Calculated properties

With SOGGA11, we obtain for CoNbP (Pnma, No. 62) a formation energy of -0.91 eV per atom. Calculations on neutral Oᵢ in AsC₂SbZr₄ (P6̄m2, No. 187) (32-atom cell, from the pure elements) with LAK (remark: doubtful: it includes the strain energy of another functional's geometry) yield a formation energy E_f of -1.89 eV.